Crystal & Symmetry & System & Method & Remark & Result \\
\hline
α-quartz SiO2 & P3221 & C on Si's site next to interstitial Li, charge 0, C1 symmetry, local vibrational mode: the 2nd highest of 3, mainly a stretch of O-C, in a phonon gap & HSE06 at r2SCAN's lattice & its lab check passed, but had no case like this & harmonic wavenumber 1045 cm-1 \\
diamond cubic elemental silicon & - & nitrogen–nitrogen complex (N$_\text{i}$–N$_\text{i}$), charge 0, C2h symmetry, local vibrational mode: the 7th highest of 8, mostly of atoms other than the defect's N and N & r2SCAN & - & harmonic wavenumber 548 cm-1; harmonic wavenumber (¹⁵N in place of ¹⁴N at both of the defect's N) 547 cm-1 \\